Within MACE-MPA-0 (machine-learned potential), intermetallic Mg4Pd2Ag3 (space group P-3m1, trigonal) (remark: without LO-TO splitting) is found to have a highest optical phonon frequency at Γ of 246 1/cm. Within rVV10, Rh substituting for Ag in Ag1 C4 N3 (space group Ima2, orthorhombic) (16.7% Rh substitution) (remark: doubtful: the cell isn't fully relaxed) is found to have a calculated widest band gap in the vicinity of the Fermi level of 0.900 eV and a calculated occupied-unoccupied gap of 0.900 eV. Within HSE, the (001) surface of ScIrAl2 (space group Cmcm) (3.5 Å film) (remark: doubtful: it includes the strain energy of another functional's geometry) is found to have a specific surface energy of 1.85 J m-2. intermetallic Ir3Rh2Cu2 (space group Imm2, orthorhombic) was studied in r²SCAN, where its mean interatomic distance between iridium and its 12 nearest neighbouring atoms equals 2.666 angstrom.